Calculations on tetragonal Sc5Co2Pt in I4/mcm with r2SCAN meta-GGA yield a mean atomic volume of 19 A^3/atom.
Calculations on rhombohedral Ti7Al6 in R-3m with r2SCAN meta-GGA yield a n(Ti 3d) per atom summed over filled states of 2.9, a centre of gravity of the occupied Ti 3d states with respect to the Fermi energy of -1.27 eV, a n(Al 3p) per atom summed over filled states of 2.5 and a centre of gravity of the occupied Al 3p states with respect to the Fermi energy of -3.24 eV.
Calculations on monoclinic Sr3MgCoO6 in C2/c with r2SCAN+U yield a magnetic moment per atom of 0.1 Bohr magnetons per atom.
Calculations on cubic SrAg3Ni4O12 in Im-3 with r2SCAN meta-GGA yield a T_C of 477 K, a mean-field transition temperature T_MF of 662 K, a Weiss temperature θ_W of 662 K and a bandwidth of spin-wave excitations of 979 meV.